DFT results

A recoiling Si atom in SiO2 (α-quartz structure, bonded to 4 O, 180-atom cell at 0 K, kicked about 3° off [10-10], 50° from pointing at a bonded neighbour, on a line that passes 1.0 Å from the O atom 4.0 Å ahead, one trajectory after a recoil of 35.7 eV) was studied in r2SCAN molecular dynamics, where its recoil atom kinetic energy after 37.56 fs equals 0.18 eV, its recoil atom kinetic energy after 56.36 fs equals 2.51 eV, its recoil atom kinetic energy after 82.23 fs equals 0.94 eV, its recoil atom kinetic energy after 124.34 fs equals 0.86 eV, its recoil atom kinetic energy after 185.31 fs equals 0.03 eV and its recoil atom kinetic energy after 276.85 fs equals 0.06 eV.